With B3LYP, we obtain for rhombohedral LiCuRuBr6 (R3, #146) a largest spin moment on one atom of 0.964 μB.

With HSE06, we obtain for a thin film exposing the (010) face of RbCo3O6 (about 13 Å thick, orientation given in the ordered crystal's axes, with rhodium in place of the outermost cobalt) a largest spin moment on one atom of 1.069 μB.

With r²SCAN+rVV10, we obtain for the tetragonal PdNi4Cu4 (001) surface (I4/mmm, #139) (film 3.5 angstroms in thickness) a largest spin moment on one atom of 0.764 μB.

Calculations on cubic SrLaCoH6 (F-43m, #216) with HSE06 (remark: doubtful) yield a largest spin moment on one atom of 1.434 μB.

With PBEsol, we obtain for Rb2MnF4 (C2/m) (remark: doubtful: it relaxed to a cell whose proportions differ from the given one's by over 8%) a largest spin moment on one atom of 4.487 μB.

Calculations on cubic Ba2CrNbO6 (Fm-3m, #225) with PBEsol+SOC (remark: not the ground state) yield a largest spin moment on one atom of 2.657 μB and a largest orbital moment on one atom, in size of 0.039 μB.

With PBEsol+SOC, we obtain for BaCrSeO6 (C2) a largest spin moment on one atom of 1.854 μB and a largest orbital moment on one atom, in size of 0.035 μB.

With r²SCAN, we obtain for UWB4 (Cmmm) (remark: doubtful) a largest spin moment on one atom of 1.558 μB.

With PBEsol, we obtain for the rhombohedral MgCoO3 (0001) surface (R-3, #148) (film 4.5 angstroms in thickness) a largest spin moment on one atom of 0.730 μB.

With SOGGA, we obtain for Ga substituting for Al (next to 3 Ag, 6 Al and 3 Co) in Co2AgAl2 (R3m) (1 in 14) a largest spin moment on one atom of 1.199 μB.

With HISS, we obtain for the tetragonal Y2MnAsO8 (100) surface (I-4m2, #119) (film 10.6 angstroms in thickness) a largest spin moment on one atom of 1.663 μB.

Calculations on Mn3B2O6 (Pnnm) with AM05+U (remark: not the ground state) yield a largest spin moment on one atom of 4.665 μB.

Calculations on rhombohedral CaMn2SnO6 (R3, #146) with r²SCAN yield a largest spin moment on one atom of 4.105 μB.

Calculations on a neutral Ge vacancy in Gd2Ge2O7 (C2/m) (33-atom cell) with PBEsol yield a largest spin moment on one atom of 6.846 μB.

With r²SCAN, we obtain for tetragonal MoO2 (remark: doubtful: differences from other cells or methods may come from unequal k-meshes, smearings or other settings) a largest spin moment on one atom of 1.365 μB.

With PBEsol, we obtain for the point defect Mo(Ge) in clinopyroxene MgGeO3 (on 1 of 8 sublattice sites) (remark: doubtful: two programs disagree under PBEsol) a largest spin moment on one atom of 0.922 μB.